Simulation summary

CuPd2Sn (space group Fm-3m) | PET-OMat-S (machine-learned potential) | mean atomic volume 15.8 Å3/atom
YCoAl2 (space group Cmcm), +1.5% uniaxial strain along [100] | r2SCAN meta-GGA | mean atomic volume 17.7 Å3/atom
Sn2GeSi9 (space group P3m1), +1.2% axial strain in the [0001] direction | LAK | mean atomic volume 23.3 Å3/atom
MgGeN2 (space group P3m1) | AM05 | mean atomic volume 12.0 Å3/atom